Computed values

| crystal | symmetry | functional | result |
|---|---|---|---|
| LiMnP | P4/nmm | r2SCAN shifted to the HSE06 gap | refractive index at 589 nm (E ⊥ c) 3.97; RI at 589 nm (along c) 3.41 |
| ScMg₃Rh₄ | R3̄m | DFT-r2SCAN | stiffness coefficient c11 224 GPa; stiffness coefficient c12 92.5 GPa; stiffness coefficient c13 84.7 GPa; stiffness coefficient c33 232 GPa; stiffness coefficient c44 62.7 GPa; stiffness coefficient c14 -6.9 GPa |